Computed values

PET-OMat-S (machine-learned potential) predicts that La4 P3 Sb1 [Cmmm] (on the lattice of Y4P3Sb) (remark: without LO-TO splitting) has a highest optical phonon frequency at Γ of 311 cm^-1.
DFT-PBEsol gives InGa2B2Sb5 [R3m] an E_form of 0.29 eV/atom.
DFT-PBEsol predicts that Cl2 H1 K1 [R-3m] (on the lattice of TlHCl2) has a static relative permittivity of 8.3.
DFT-HSE06 predicts that Cd3 Mg2 S3 Se2 [R3m] has a lattice constant a of 4.171 Å, a c-axis lattice parameter of 51.26 Å, a density of 4.129 g cm⁻³, an average nearest-neighbor distance of 2.538 Å, a shortest bond length from Se to its first coordination sphere of 2.577 Å and a maximum distance from Se to its first-shell neighbors of 2.648 Å.